free-standing (011) slab of polar orthorhombic (Pca21) Hf$_{0.5}$Zr$_{0.5}$O$_2$ with 8 cation layers, polar axis c, Hf and Zr in alternate planes, at +3% biaxial strain, with 1 × (OH⁻ added on the positive face and H⁺ added on the negative face) per 40 Å² cell
functional: r2SCAN+rVV10
remark: not checked against measurements
mean cation Bader charge in cation layer 7 (counted from the polarization's positive face): 2.68 e
mean cation Bader charge in cation layer 8 (counted from the polarization's positive face): 2.61 e